First-principles data

Q: What does mTASK give for a (010)-oriented ZrSb surface (Cmcm) (film thickness 5.2 Å)?
A: The density of states within about 0.2 eV of the Fermi level is 0.634 states/eV per atom.